## Na3Y2ScSe6 in C2/m
r2SCAN+rVV10 results
phonon free energy Fph(50 K): 27 meV per atom
phonon free energy Fph(100 K): 22 meV per atom
phonon free energy Fph(200 K): 2 meV per atom
phonon free energy Fph(298 K): -30 meV per atom
phonon free energy Fph(600 K): -172 meV per atom
phonon free energy Fph(1000 K): -420 meV per atom

## K2ZnTe2 in Ibam
r2SCAN+rVV10 results
phonon free energy Fph(50 K): 18 meV per atom
phonon free energy Fph(100 K): 10 meV per atom
phonon free energy Fph(200 K): -19 meV per atom
phonon free energy Fph(298 K): -61 meV per atom
phonon free energy Fph(600 K): -232 meV per atom
phonon free energy Fph(1000 K): -519 meV per atom